{"compound": "polar o-phase (Pca21) HfO2 (111) film with 5 layers of metal ions and vacuum on both sides", "system": "c-axis polarization, NH-for-O substitution on both sides of the slab (4 per side, cell area 45 Å²)", "method": "one-shot HSE06 on r²SCAN+rVV10 orbitals and geometries", "remark": "not checked against measurements; sensitive to the arrangement of H; the k-mesh can miss a band edge", "ionization energy at the positive polar face [eV]": 3.60, "IP on the negative side of the polarization [eV]": 5.22, "depth of the conduction band minimum below the vacuum level of the positive polar face [eV]": 0.86, "electron affinity of the negative polar surface [eV]": 2.48, "calculated energy band gap (counting any surface states) [eV]": 2.74}
{"compound": "a free-standing (-101) film of 8 cation layers cut from monoclinic (P21/c) ZrO2", "system": "with 1 × (O added as a peroxide) on each face per 35 Å² cell", "method": "one-shot HSE06 on r²SCAN+rVV10 orbitals and geometries", "remark": "not checked against measurements; the k-mesh can miss a band edge", "depth of the valence band maximum below the higher of the two surface vacuum levels [eV]": 8.06, "IP (surface with the lower vacuum level) [eV]": 6.93, "electron affinity χ on the side with the higher vacuum level [eV]": 3.56, "electron affinity relative to the lower of the film's two vacuum levels [eV]": 2.43, "calculated energy band gap (counting any surface states) [eV]": 4.50}
{"compound": "a free-standing (110) film of 6 cation layers cut from tetragonal (P42/nmc) Hf0.5Zr0.5O2", "system": "indexed on a 3.6 × 3.6 × 5.2 Å cell, Hf and Zr in alternate planes, at +3% biaxial strain, bare, held to its symmetry", "method": "one-shot HSE06 on r²SCAN+rVV10 orbitals and geometries", "remark": "this method missed its lab check; keeps its phase only while its symmetry is held; the k-mesh can miss a band edge", "bulk-referenced ionization potential (average of the two surfaces) [eV]": 8.58}